Calculations on a Si atom (in C2H6NSi; bonded to N, and to 3 Mo of the surface) of reacted SiH3(NMe2) (split into C2H6NSi (on Mo) and 3 × H (on Mo)) on bare Mo(110) slab (coverage 0.89 per nm²) with r2SCAN+rVV10 (remark: other products may be lower) yield a Si–N bond length of 1.70 Å, a length of the shortest bond from silicon to surface molybdenum of 2.47 Å, a longest Si–Mo bond length to the surface of 2.57 Å and a vertical position with respect to the top non-H surface atom prior to adsorption of 1.8 Å.